Simulation summary

PBEsol+D3 run on Hg2SSe (space group I-42d), Bi substituting for Se, 1 in 10 (remark: doubtful: it includes the strain energy of another functional's geometry) finished: substitution energy = 1.70 eV
PBEsol run on wurtzite-stannite ZnCu2GeS4 (space group Pmn21, no. 31), I_S defect (site 1 of 3), site fraction 1/16 finished: substitution energy = 1.60 eV
PBEsol run on beta-PbO2 (space group P42/mnm, no. 136), Rh_Pb defect, site fraction 1/8 finished: substitution energy = 0.70 eV
BEEF-vdW run on Pb7S2Se3Te2 (space group P-1), Sb substituting for Se (site 1 of 2), 1 in 6 (remark: doubtful: it includes the strain energy of another functional's geometry) finished: substitution energy = 1.96 eV